Simulation summary

Ni2CrSe4 in C2/m, (101) surface by DFT-r2SCAN => surface energy per unit area 0.23 J m⁻²
ordered AlSb0.75As0.25(310) slab in P-43m by r2SCAN+rVV10 => surface energy per unit area 0.91 J m⁻²
RuIrO4 in Cmmm, (100) surface by DFT-r2SCAN => surface energy per unit area 1.66 J m⁻²
Cu2GaTe3(22-1) slab in Cc by DFT-r2SCAN => surface energy per unit area 0.44 J m⁻²